Calculated properties

interstitial oxygen near the HfO2/Si(001) heterointerface, 0.6 Å from interface 2 into the Si, lower (001) Si face in contact with HfO2, 2×Si bonds for Q = +2, 2×Si bonds for Q = 0 by HSE (remark: one site in one model) → net spin moment (charge state +2) 0.00 μB, length of the O atom's shortest bond, to Si (charge state +2) 1.581 Å, intrinsic atomic orbital (IAO) charge of the O atom (charge state +2) -0.90 e
an N vacancy with added Cl near the interface of Si3N4 on Si(001), 0.1 Å into the Si from interface 1 by HSE (remark: one site in one model) → net spin moment (charge state +1) 1 μB, length of the Cl atom's shortest bond, to Si (charge state +1) 2.246 Å, intrinsic atomic orbital (IAO) charge of the Cl atom (charge state +1) -0.15 e, largest Hirshfeld spin of one atom, on Si (charge state +1) 0.42 μB
Ga dangling bond (backed by three N) with Si in place of the Ga near the interface of HfO2 on GaN(0001), in the GaN, 0.7 Å away from interface 1 with HfO2, gallium face (0001) by HSE (remark: one site in one model) → net spin moment (charge state 0) 0.00 μB, length of the Si atom's shortest bond, to N (charge state 0) 1.906 Å, intrinsic atomic orbital (IAO) charge of the Si atom (charge state 0) 0.69 e
V_O with 2 N substituting for 2 adjacent O, near the amorphous SiO2/amorphous InGaZnO4 interface, 3.3 Å from interface 1 on the amorphous InGaZnO4 side by HSE (remark: one site in one model) → net spin moment (charge state +5) 1 μB, largest Hirshfeld spin of one atom, on N (charge state +5) 0.48 μB
N vacancy with added F near the Al2SiO5/GaN(0001) interface, in the GaN, 1.5 Å away from interface 1 with Al2SiO5, gallium face (0001) by HSE (remark: one site in one model; its depth differs with its charge) → net spin moment (charge state 0) 0.00 μB, length of the F atom's shortest bond, to Ga (charge state 0) 1.898 Å, intrinsic atomic orbital (IAO) charge of the F atom (charge state 0) -0.45 e
V_O with added N near the a-HfO2/a-Al2O3 interface, 0.1 Å from interface 1 on the amorphous Al2O3 side by HSE (remark: one site in one model) → net spin moment (charge state -1) 0.00 μB, length of the N atom's shortest bond, to Al (charge state -1) 1.875 Å, intrinsic atomic orbital (IAO) charge of the N atom (charge state -1) -1.04 e
C vacancy with added 2 H near the interface of nitrided SiO2 on the polar faces of 4H-SiC, depth 3.8 Å into 4H-SiC measured from interface 1, the (0001) Si face of 4H-SiC facing nitrided SiO2 by HSE (remark: one site in one model) → net spin moment (charge state +2) 0.00 μB
gallium dangling bond back-bonded to three N atoms with an O atom added, near the interface of Al2O3 on Al0.25Ga0.75N(0001), in the Al0.25Ga0.75N, 0.8 Å away from interface 1 with Al2O3, gallium face (0001) by HSE (remark: one site in one model; the passivant also bonds to other atoms) → net spin moment (charge state +1) 0.00 μB, length of the O atom's shortest bond, to N (charge state +1) 1.499 Å, intrinsic atomic orbital (IAO) charge of the O atom (charge state +1) -0.50 e